compound	symmetry	theory	remark	result	experiment
double perovskite Nd₂MgTiO₆	-	r²SCAN	-	clamped-ion dielectric permittivity ε(∞) 4.67; ε_0 − ε_∞ 19.3; optical index n 2.16; birefringence Δn 0.046; sub-bandgap reflectance 0.135; α_el 15.7 Å³ per formula unit	-
Nb2VO6	P42/mnm	HSE	-	clamped-ion dielectric permittivity ε(∞) 7.83; optical index n 2.80; birefringence Δn 0.384; sub-bandgap reflectance 0.224; α_el 17.2 Å³ per formula unit	-
FeON	I4/mmm	r²SCAN and PBEsol+U	-	clamped-ion dielectric permittivity ε(∞) 10.4; ε_0 − ε_∞ 24.7; optical index n 3.23; birefringence Δn 1.493; sub-bandgap reflectance 0.278; α_el 5.73 Å³ per formula unit	-
YGaF6	Fm-3m	r²SCAN	has imaginary modes	clamped-ion dielectric permittivity ε(∞) 1.97; optical index n 1.40; birefringence Δn 0.000; sub-bandgap reflectance 0.028; α_el 7.75 Å³ per formula unit; maximum polar-mode LO frequency ω_LO 634 cm^-1	-
Rb2NaAl6F21	C2	HSE	-	clamped-ion dielectric permittivity ε(∞) 1.85; optical index n 1.36; birefringence Δn 0.005; sub-bandgap reflectance 0.023; α_el 20.6 Å³ per formula unit	-
ZnSc₂GeO₆	R3	HSE	-	clamped-ion dielectric permittivity ε(∞) 3.98; optical index n 2.00; birefringence Δn 0.041; sub-bandgap reflectance 0.110; α_el 12.8 Å³ per formula unit	-
gamma-In2Se3	P61	r²SCAN and r²SCAN+rVV10	-	clamped-ion dielectric permittivity ε(∞) 6.80; ε_0 − ε_∞ 5.79; optical index n 2.61; birefringence Δn 0.031; sub-bandgap reflectance 0.199; α_el 22.7 Å³ per formula unit	In2Se3 (phase not stated): electronic permittivity = 9.53
Y₂GeMoO₈	I4̄	r²SCAN	-	clamped-ion dielectric permittivity ε(∞) 4.36; ε_0 − ε_∞ 11.3; optical index n 2.09; birefringence Δn 0.080; sub-bandgap reflectance 0.124; α_el 18.1 Å³ per formula unit	-
AgVP₂Se₆	P1	HSE	-	clamped-ion dielectric permittivity ε(∞) 7.75; optical index n 2.78; birefringence Δn 0.733; sub-bandgap reflectance 0.222; α_el 38.8 Å³ per formula unit	-
LaGaO3	I4/mcm	r²SCAN	has imaginary modes	clamped-ion dielectric permittivity ε(∞) 4.67; optical index n 2.16; birefringence Δn 0.063; sub-bandgap reflectance 0.135; α_el 7.72 Å³ per formula unit; maximum polar-mode LO frequency ω_LO 681 cm^-1	-
Y4OsBr4	C2/c	r²SCAN and r²SCAN+rVV10	-	clamped-ion dielectric permittivity ε(∞) 7.67; ε_0 − ε_∞ 5.68; optical index n 2.77; birefringence Δn 0.528; sub-bandgap reflectance 0.220; α_el 42.0 Å³ per formula unit	-
Ca₆MoO₈	I4/mmm	r²SCAN+U and HSE06	-	clamped-ion dielectric permittivity ε(∞) 3.42; ε_0 − ε_∞ 8.36; optical index n 1.85; birefringence Δn 0.016; sub-bandgap reflectance 0.089; α_el 22.7 Å³ per formula unit	-
wittichenite-type Cu₃SbS₃	-	r²SCAN	-	clamped-ion dielectric permittivity ε(∞) 9.29; ε_0 − ε_∞ 2.47; optical index n 3.05; birefringence Δn 0.352; sub-bandgap reflectance 0.256; α_el 23.5 Å³ per formula unit	-
PrBi₂O₄I	P4/mmm	HSE	-	clamped-ion dielectric permittivity ε(∞) 5.76; optical index n 2.40; birefringence Δn 0.219; sub-bandgap reflectance 0.169; α_el 22.8 Å³ per formula unit	-
Ge₇Si₉	Pm	r²SCAN	-	clamped-ion dielectric permittivity ε(∞) 13.1; ε_0 − ε_∞ 0.02; optical index n 3.61; birefringence Δn 0.008; sub-bandgap reflectance 0.321; α_el 64.8 Å³ per formula unit	-
BaMg₂O₃	Immm	r²SCAN	-	clamped-ion dielectric permittivity ε(∞) 3.54; ε_0 − ε_∞ 11.7; optical index n 1.88; birefringence Δn 0.031; sub-bandgap reflectance 0.094; α_el 8.69 Å³ per formula unit	-
Ba₃ScB₉O₁₈	P6₃/m	r²SCAN	has imaginary modes	clamped-ion dielectric permittivity ε(∞) 2.92; optical index n 1.71; birefringence Δn 0.111; sub-bandgap reflectance 0.068; α_el 34.0 Å³ per formula unit; maximum polar-mode LO frequency ω_LO 1529 cm^-1	-
Ba(ClO₃)₂	Fdd2	HSE	-	clamped-ion dielectric permittivity ε(∞) 2.45; optical index n 1.57; birefringence Δn 0.056; sub-bandgap reflectance 0.049; α_el 11.9 Å³ per formula unit	-
Ba₄ZrO₆	R3̄c	r²SCAN	-	clamped-ion dielectric permittivity ε(∞) 4.06; ε_0 − ε_∞ 21.9; optical index n 2.01; birefringence Δn 0.053; sub-bandgap reflectance 0.113; α_el 24.4 Å³ per formula unit	-
CrP₂O₇	P2₁	r²SCAN+U and HSE06	-	clamped-ion dielectric permittivity ε(∞) 3.63; ε_0 − ε_∞ 6.58; optical index n 1.90; birefringence Δn 0.252; sub-bandgap reflectance 0.097; α_el 13.8 Å³ per formula unit	-
cubic perovskite RbPbCl3	Pm-3m	HSE	-	clamped-ion dielectric permittivity ε(∞) 3.42; optical index n 1.85; birefringence Δn 0.000; sub-bandgap reflectance 0.089; α_el 18.8 Å³ per formula unit	-
Sr₂CaO₃	Fddd	HSE	-	clamped-ion dielectric permittivity ε(∞) 3.37; optical index n 1.83; birefringence Δn 0.001; sub-bandgap reflectance 0.087; α_el 10.1 Å³ per formula unit	-
Pt₂ZrO₆	P3̄1m	r²SCAN	-	clamped-ion dielectric permittivity ε(∞) 7.22; ε_0 − ε_∞ 10.9; optical index n 2.69; birefringence Δn 0.297; sub-bandgap reflectance 0.209; α_el 16.7 Å³ per formula unit	-
K₂Se₂	P6̄2m	HSE	-	clamped-ion dielectric permittivity ε(∞) 3.36; optical index n 1.83; birefringence Δn 0.384; sub-bandgap reflectance 0.087; α_el 14.2 Å³ per formula unit	-
Al₃AsSe₃	Cm	HSE	-	clamped-ion dielectric permittivity ε(∞) 6.03; optical index n 2.46; birefringence Δn 0.029; sub-bandgap reflectance 0.177; α_el 25.3 Å³ per formula unit	-
TlBSe₃	Cc	HSE	-	clamped-ion dielectric permittivity ε(∞) 6.75; optical index n 2.60; birefringence Δn 0.291; sub-bandgap reflectance 0.197; α_el 19.7 Å³ per formula unit	-
BaTe₃O₇	P2₁/c	r²SCAN	-	clamped-ion dielectric permittivity ε(∞) 4.09; ε_0 − ε_∞ 15.8; optical index n 2.02; birefringence Δn 0.191; sub-bandgap reflectance 0.114; α_el 22.2 Å³ per formula unit	-
MgNiO₃	R3̄	r²SCAN+U	-	clamped-ion dielectric permittivity ε(∞) 6.97; ε_0 − ε_∞ 4.06; optical index n 2.64; birefringence Δn 0.399; sub-bandgap reflectance 0.203; α_el 7.38 Å³ per formula unit	-
CsBaVS₄	Pnma	HSE	-	clamped-ion dielectric permittivity ε(∞) 4.46; optical index n 2.11; birefringence Δn 0.079; sub-bandgap reflectance 0.128; α_el 25.8 Å³ per formula unit	-
inverse spinel MgGa₂O₄	Imma	r²SCAN	-	clamped-ion dielectric permittivity ε(∞) 3.58; ε_0 − ε_∞ 6.31; optical index n 1.89; birefringence Δn 0.004; sub-bandgap reflectance 0.095; α_el 7.80 Å³ per formula unit	MgGa2O4 (spinel, Fd-3m): refractive index = 1.88 (single crystal, at 600 nm, ellipsometry)
ZnMnSiO₄	Cmcm	HSE	-	clamped-ion dielectric permittivity ε(∞) 3.32; optical index n 1.82; birefringence Δn 0.036; sub-bandgap reflectance 0.085; α_el 7.99 Å³ per formula unit	-
Ca₆GaN₅	P6₃/mcm	HSE	-	clamped-ion dielectric permittivity ε(∞) 4.74; optical index n 2.18; birefringence Δn 0.104; sub-bandgap reflectance 0.137; α_el 27.5 Å³ per formula unit	-